Within r2SCAN, MnCoGe (Pnma) (remark: metallic, and in good metals electrons carry most of the heat) is found to have an electronic thermal conductivity by Wiedemann Franz at 300 K (PBEsol) of 22 W/(m K), a bulk over shear modulus of 2.36, a longitudinal sound speed of 5.47 km/s, a transverse sound speed of 2.85 km/s, a mean sound speed of 3.19 km/s, a Debye temperature of 404 K and a minimum lattice thermal conductivity of 1.1 W/(m K).

Ti3NbAl2 (P-3m1) was studied in r2SCAN, where its resistivity times mean free path along worst axis equals 16.7 ×10⁻¹⁶ Ω m² and its spin polarisation of current equals -1 %.

anti-Ruddlesden-Popper Ba4Sb2O (I4/mmm) was studied in r²SCAN+rVV10, where its quadrupole coupling size (O) equals 3.15 MHz and its highest NQR line (O) equals 0.946 MHz.

Hf6Ge2B (P-62m) was studied in r2SCAN, where its states at the Fermi level per eV per atom of its element (Hf 5d) equals 0.53, its states at the Fermi level per eV per atom of its element (Ge 4s) equals 0.005, its states at the Fermi level per eV per atom of its element (Ge 4p) equals 0.10 and its states at the Fermi level per eV per atom of its element (B 2p) equals 0.069.

Within r²SCAN shifted to the HSE06 gap, NaPuO3 (Pnma) is found to have a calculated onset above band gap of 0.22 eV, an onset of direct absorption at 10 per μm of 2.63 eV, a direct absorption at 589 nm of 0.36 per μm and an efficiency of an ideal solar cell 0.5 μm thick by direct absorption of 18.0 %.

Within r2SCAN, Ca12PtZn6 (Im-3) is found to have a plasma frequency of 2.36 eV, a rms Fermi velocity of 2.69 ×10⁵ m/s and a resistivity times mean free path of 26.3 ×10⁻¹⁶ Ω m².

Within r2SCAN, Hf3Ti2Ir3 (P63/mcm) is found to have a quadrupole coupling size (Ti) of 18.5 MHz and a highest NQR line (Ti) of 3.96 MHz.

Rb2NaScSb2 (Ibam) was studied in r²SCAN+rVV10, where its elastic constant (C44) equals 6.7 GPa, its elastic constant (C55) equals 16.4 GPa and its elastic constant (C66) equals 7.0 GPa.